First-principles data

- ZnInGaO4 (R3m), W on Ga's site, ordered model, charge +3, no free-carrier scattering, 1e20 defects/cm³, 300 K, relaxation-time approximation: r2SCAN + T-matrix and Boltzmann transport (remark: this method missed its lab check on dopants that give free carriers; the defect's scattering is probably a little low; the real, disordered material conducts heat much less well) phonon mean free path ℓ at which the normalised accumulated κ is 50% 210 nm
- amorphous In-Ga-Zn-O (In:Ga:Zn = 4:1:1), Ga atom (neighbours O at 1.86, 1.88 and 1.94 Å; H at 1.55 Å; nearest metal In at 3.01 Å; 1.55 Å from the defect) at an O vacancy holding one H (charge -1; as H on metal; the missing O was bonded to 1 In and 2 Ga; nearest metals Ga at 1.6 Å, In at 1.7 Å, Ga at 2.1 Å, In at 3.5 Å and In at 3.6 Å): r2SCAN ΔSCF (remark: not checked against measurements; a learned potential made the glass; it may ionize in a larger cell; metals trap two of the electrons, and in HSE06 such forms are almost never as stable as charge +1; without the cell's charged background, about 0.2 eV higher per unit of positive charge) Ga 2p core-level binding energy shift relative to the Ga average in the defect-free film -0.06 eV
- reaction Si$_{2}$H$_{6}$* → SiH$_{3}$SiH$_{2}$* + H* on Si-terminated CoSi$_{2}$(111) precovered with 3.6 CO per nm², simulation cell of 1.12 nm² in the surface plane: harmonic transition-state theory on RPBE//rev-vdW-DF2 (remark: an adsorbed state may be short-lived) log₁₀(k_−1/s⁻¹), reverse step, per site with θ = 1 for each reacting adsorbate, T = 300 °C 3.6
- V_O near the SiO$_{2}$/polar-face 4H-SiC interface (model 3), 0.6 Å into the amorphous SiO2 from interface 2, the C face, (000-1), of 4H-SiC against SiO2, total charge 0, reaction: Si-C + HF → Si-F + H-C: HSE06 + transition-state theory with a kT/h prefactor (remark: one path at one site in one model; an end point may not be fully relaxed; may include a change elsewhere in the stack; not checked against measurements) decadic logarithm of the forward rate constant in 1/s, corrected for zero-point energy, at 125 °C -18.1, decadic logarithm of the forward rate constant in 1/s, corrected for zero-point energy, at 400 °C -5.2, common logarithm of the zero-point-corrected back-reaction rate in s⁻¹ at 125 °C -27.5, common logarithm of the zero-point-corrected back-reaction rate in s⁻¹ at 400 °C -10.8
- adsorbate-free AlSb(110), reaction GaCl3(g) → GaCl2* + Cl* (dissociative adsorption; GaCl2 goes to the Sb atom and Cl to the Al atom) at two bonded surface atoms (bare Al and bare Sb), 1.61 nm² slab cell: transition-state theory on HSE06-D3(BJ)//r2SCAN+rVV10 (remark: r2SCAN+rVV10 missed its lab check on barriers; the saddle may be that of another motion) log k (base 10, s⁻¹) referenced to the adsorbed state, T = 400 °C 9.1, log k (base 10, s⁻¹) referenced to the adsorbed state, T = 550 °C 9.8, log k (base 10, s⁻¹) referenced to the adsorbed state, T = 700 °C 10.4
- Al-terminated NiAl(100) with one Ni atom 4.3 Å below the surface replaced by Sn: r2SCAN+rVV10 on rescaled rev-vdW-DF2 geometries (remark: the same calculation in rev-vdW-DF2 missed its lab check on pure metals; the clean slab may be magnetic) energy to substitute Sn for Ni, with Sn from α-Sn(s) and Ni returned to ferromagnetic Ni(s) 3.77 eV
- gold (Au), In–vacancy pair (Va$_{Au}$–In$_{Au}$), minimum-energy geometry along the jump path: GGA-PBEsol (remark: a rival form or path lies close; this method missed its lab check) V$_{rel}$ -4.0 Å^3
- formation of PtH(CH$_{3}$)$_{2}$(OH)(CO)$_{2}$ from Pt(CH$_{3}$)$_{2}$(CO)$_{2}$ and H$_{2}$O by gas-phase oxidative addition: ωB97X-D3(BJ) entropy of activation at 298 K and 1 bar (singlet pathway, from separated reactants) -151.7 J/(mol K), ZPE contribution to ΔH‡ relative to the separated reactants on the singlet surface -2.7 kJ/mol